{"compound": "ordered In₀.₂₅Ga₀.₇₅Se₀.₇₅S₀.₂₅", "space_group": "P3m1, trigonal", "system": "under biaxial strain of -1.6% in the (0001) plane", "method": "PBE+D3(BJ)", "E_strain [meV/atom]": 4.410, "half-trace of the in-plane stress tensor (compression negative) [GPa]": -1.755}
{"compound": "Ni3Au2Cd3", "space_group": "Pmmm", "system": "+1.6% biaxial strain in the (001) plane", "method": "r2SCAN", "E_strain [meV/atom]": 3.475, "half-trace of the in-plane stress tensor (compression negative) [GPa]": 2.162}
{"compound": "cuprite Cu₂O", "system": "under biaxial strain of +1.5% in the (001) plane", "method": "PET-OMAD-S+D3(BJ) (machine-learned potential)", "E_strain [meV/atom]": -0.223, "half-trace of the in-plane stress tensor (compression negative) [GPa]": -0.183}
{"compound": "TaW2", "space_group": "Fmmm", "system": "+2.4% uniaxial strain along [001]", "method": "EAM (force field)", "E_strain [meV/atom]": 9.440, "uniaxial stress (tension positive) [GPa]": 7.701}
{"compound": "LiNbO3-type MgSiO₃", "system": "[0001] axis strained uniaxially by -3%", "method": "rigid-ion Morse (force field)", "E_strain [meV/atom]": 7.763, "uniaxial stress (tension positive) [GPa]": -9.413}
{"compound": "Hf₂Ti₂VN₅", "space_group": "C2/m, monoclinic", "system": "(001)-plane biaxial strain: +2%, cell clamped out of plane", "method": "MACE-MPA-0 (machine-learned potential)", "E_strain [meV/atom]": 14.83, "half-trace of the in-plane stress tensor (compression negative) [GPa]": 10.86}
{"compound": "beta-NiZn", "space_group": "Pm3̄m, cubic", "system": "[001] axis strained uniaxially by -3.6%", "method": "PBEsol", "remark": "doubtful", "E_strain [meV/atom]": -0.437}
{"compound": "Cd₄Zn₂SSe₅", "space_group": "P3m1, trigonal", "system": "under biaxial strain of -1% in the (0001) plane", "method": "Stillinger-Weber (force field)", "E_strain [meV/atom]": 2.073, "half-trace of the in-plane stress tensor (compression negative) [GPa]": -1.322}